DFT results

DFT-HSE06 predicts that trigonal calcium barium telluride (Ca$_2$BaTe$_3$) in P$\bar{3}$m1 has a computed smallest direct gap of 3.044 eV.
DFT-r2SCAN gives trigonal magnesium cadmium mercury telluride (MgCd$_4$Hg$_3$Te$_8$) in P3m1 a formation energy of -0.5 eV per atom.
HISS predicts that orthorhombic Ti-W-Rh-Ga compound TiWRhGa in Imm2 has a volume of 15 Å³ per atom.
WC predicts that monoclinic SnCs$_2$GeF$_2$Br$_4$ in Pm has a mean electron effective mass of 0.56 electron masses.
DFT (LDA) predicts that GeCu2O4 in C2/c has a net magnetic moment of 0.0 μB per atom.
DFT-PBEsol gives In5AlAs6 in R3 a volume of 27 Å³ per atom.
DFT-r2SCAN gives orthorhombic Ta-Zr-Mn compound TaZr$_2$Mn in Immm a volume of 18 Å³ per atom.
PET-OMAD-S (machine-learned potential) gives V2Nb2CN3 in P4mm a volume of 10 Å³ per atom.
r2SCAN+SOC predicts that tetragonal Ru-Al compound Ru$_3$Al$_5$ in P4mm has a density of states within about 0.2 eV of the Fermi level of 0.562 states/eV per atom.
CHGNet 0.3.0 (machine-learned potential) predicts that La2YMoO6 in P1 (remark: not the ground state) has a bulk modulus of 98 GPa.
DFT (LDA) predicts that hexagonal ordered Ba$_{0.5}$Ca$_{0.5}$Se in P6$_3$/mmc has a lowest optical phonon at the zone centre (negative if imaginary) of 57.24 cm⁻¹.
DFT-r2SCAN predicts that orthorhombic In$_4$PAsSb$_2$ in Pmm2 ((001) in-plane biaxial strain of +1%) (remark: without LO-TO splitting) has a highest zone-center phonon frequency of 278 cm⁻¹.
DFT-r2SCAN gives Mn3Si in Pm-3m a density of 6.686 g/cm³, a mean distance to the nearest neighbour of 2.568 Å, a lattice constant a of 3.632 Å and a mean distance from the Si site to its 12 nearest neighbours of 2.568 Å. When Mn3Si (low temperature form, Fm-3m) is measured, the density is 6.71 g/cm³ (pycnometry).
DFT-r2SCAN gives tetragonal lithium cadmium bromide (Li$_2$CdBr$_4$) in P$\bar{4}$2m a static dielectric constant of 5.
PET-MAD-S 1.6+D3(BJ) (machine-learned potential) predicts that tetragonal ordered Sc$_{0.5}$In$_{0.5}$N in I4$_1$/amd has an elastic constant C44 of 144.7 GPa, a Poisson's ratio (Hill average) of 0.244, a longitudinal speed of sound in a polycrystal of 7.438 km/s, a transverse speed of sound in a polycrystal of 4.329 km/s and an elastic Debye temperature of 627.9 K.
DFT-r2SCAN predicts that rhombohedral potassium magnesium cadmium phosphide (KMg$_2$Cd$_2$P$_3$) in R$\bar{3}$m has a volume of 24 Å³ per atom.
rev-vdW-DF2 gives rhombohedral SiSTe in R$\bar{3}$m a volume of 23 Å³ per atom.
DFT-HSE06 predicts that tetragonal Ca-Cu compound Ca$_2$Cu in I4/mmm has a mean Fermi velocity of 5.149 10⁵ m/s.
DFT-PBEsol predicts that tetragonal yttrium indium aluminum nitride (YIn$_2$AlN$_4$) in I$\bar{4}$ (remark: doubtful) has a hole mass (harmonic mean over directions) of 2.187 m_e.
DFT-r2SCAN predicts that tetragonal rubidium cesium silver phosphide (RbCsAg$_4$P$_2$) in I$\bar{4}$m2 has a density of 4.588 g/cm³, a mean distance to the nearest neighbour of 2.729 Å, a lattice constant a of 5.849 Å, a lattice constant c of 15.06 Å and a mean distance from Ag to its 2 nearest neighbours of 2.384 Å.
DFT-HSE06 predicts that rhombohedral CdSrSSe in R3m has a computed band gap of 2.6 eV.
DFT-r2SCAN predicts that MgAuPd2 in P4/mmm has a volume of 16 Å³ per atom.
HSE12s predicts that tetragonal Sr-Ca-Al compound SrCa$_2$Al in P4/mmm has a lowest optical phonon at the zone centre (negative if imaginary) of 64.68 cm⁻¹.
r2SCAN+D3(BJ)-ATM predicts that rhombohedral sodium aluminum bismuth oxide (NaAl$_2$BiO$_6$) in R3 (in the NaTi$_2$BiO$_6$ lattice) (remark: doubtful) has a static dielectric constant of 16.